DFT results

According to DFT-LDA, a neutral Cu vacancy defect (site 2 of 3) in Bi8Cu3La4 (P-4m2) (30-atom host supercell) has a near-Fermi-level density of states (DOS, window half-width ≈ 0.4 eV) of 0.429 states/eV per atom. According to MS-PBEl, a neutral S vacancy (site 2 of 3) in NbW3S3Se5 (Pm) (24-atom cell) has a near-Fermi-level density of states (DOS, window half-width ≈ 0.4 eV) of 0.320 states/eV per atom. At the HSE06 hybrid DFT level, a B-for-C substitution (site 6 of 8) in Si3C4 (Imm2) (with 6.25% boron) shows a near-Fermi-level density of states (DOS, window half-width ≈ 0.4 eV) of 0.026 states/eV per atom. At the DFT (PBEsol) level, Ti2Se (C2/m) shows a near-Fermi-level density of states (DOS, window half-width ≈ 0.4 eV) of 0.940 states/eV per atom. At the HSE06 hybrid DFT level, an In-for-Sn substitution in SnRh2Y (I4/mmm) (1 in every 8 substituted) shows a near-Fermi-level density of states (DOS, window half-width ≈ 0.4 eV) of 0.263 states/eV per atom. According to LAK, Ni3PtPdGeSi3 (Pm) has a near-Fermi-level density of states (DOS, window half-width ≈ 0.4 eV) of 0.355 states/eV per atom. At the HSE06 hybrid DFT level, Hf substituting for Nb in NbRh (P4/mmm) (1 in 16) shows a near-Fermi-level density of states (DOS, window half-width ≈ 0.4 eV) of 0.682 states/eV per atom. According to DFT (PBEsol), AgPtY2 (P4/mmm) has a near-Fermi-level density of states (DOS, window half-width ≈ 0.4 eV) of 0.695 states/eV per atom. At the r²SCAN+SOC level, Y6AuAg5 (P2/m) shows a near-Fermi-level density of states (DOS, window half-width ≈ 0.4 eV) of 0.653 states/eV per atom. According to DFT (PBEsol), a neutral Ge vacancy defect in Al6RhGe2 (P31m) (54-atom host supercell) has a near-Fermi-level density of states (DOS, window half-width ≈ 0.4 eV) of 0.248 states/eV per atom. According to PBEsol+D3(BJ), Sn2YCa (P4/mmm) has a near-Fermi-level density of states (DOS, window half-width ≈ 0.4 eV) of 0.573 states/eV per atom, a shear modulus (VRH average) of 31.46 GPa, a modulus of elasticity (Hill average) of 79.95 GPa, an elastic constant C11 of 90.07 GPa, an elastic constant C12 of 28.14 GPa and an elastic constant C13 of 46.09 GPa. According to AM05, D022 Al3Ta has a near-Fermi-level density of states (DOS, window half-width ≈ 0.4 eV) of 0.194 states/eV per atom.